Calculated properties

HCHO on the Al-terminated (10-11) surface of Ni2Al3; RPBE//rev-vdW-DF2 (remark: the same calculation in rev-vdW-DF2 missed its lab check on binding energies); adsorption Gibbs free energy ΔG_ads(T, p) at T = 200 °C and p = 10 Pa, harmonic approximation: -0.69 eV; adsorption Gibbs free energy ΔG_ads(T, p) at T = 300 °C and p = 10 Pa, harmonic approximation: -0.43 eV; adsorption Gibbs free energy ΔG_ads(T, p) at T = 400 °C and p = 10 Pa, harmonic approximation: -0.17 eV
AlCl adsorbed on the ZrAl3(110) surface, D0₂₃ structure, Al-terminated; optB88-vdW//rev-vdW-DF2 (remark: the same calculation in rev-vdW-DF2 missed its lab check on binding energies; some starts fell apart, so it may be short-lived); adsorption Gibbs free energy ΔG_ads(T, p) at T = 200 °C and p = 10 Pa, harmonic approximation: -0.61 eV; adsorption Gibbs free energy ΔG_ads(T, p) at T = 300 °C and p = 10 Pa, harmonic approximation: -0.38 eV; adsorption Gibbs free energy ΔG_ads(T, p) at T = 400 °C and p = 10 Pa, harmonic approximation: -0.16 eV
adsorbed AlH2I on θ-CuAl2(101) with mixed Al/Cu termination; optB88-vdW//rev-vdW-DF2 (remark: the same calculation in rev-vdW-DF2 missed its lab check on binding energies); adsorption Gibbs free energy ΔG_ads(T, p) at T = 200 °C and p = 10 Pa, harmonic approximation: -0.25 eV; adsorption Gibbs free energy ΔG_ads(T, p) at T = 300 °C and p = 10 Pa, harmonic approximation: 0.01 eV; adsorption Gibbs free energy ΔG_ads(T, p) at T = 400 °C and p = 10 Pa, harmonic approximation: 0.28 eV
Rh(100) with adsorbed cyclo-CH2CHCHCH2CHCHCHCH; r²SCAN+rVV10//rev-vdW-DF2 (remark: the same calculation in rev-vdW-DF2 missed its lab check on binding energies); adsorption Gibbs free energy ΔG_ads(T, p) at T = 200 °C and p = 10 Pa, harmonic approximation: -2.92 eV; adsorption Gibbs free energy ΔG_ads(T, p) at T = 300 °C and p = 10 Pa, harmonic approximation: -2.62 eV; adsorption Gibbs free energy ΔG_ads(T, p) at T = 400 °C and p = 10 Pa, harmonic approximation: -2.32 eV